First-principles data

formula; symmetry; system; functional; result
Cu3Bi; I4/mmm; -; HSE06 hybrid DFT; "density of states within about 0.2 eV of the Fermi level 0.282 states/eV per atom; mean Fermi velocity 10.13 10⁵ m/s"
cubic AlO3Sr; Pm-3m, #221; in the SrFeO3 lattice; DFT-LDA; density of states within about 0.2 eV of the Fermi level 0.772 states/eV per atom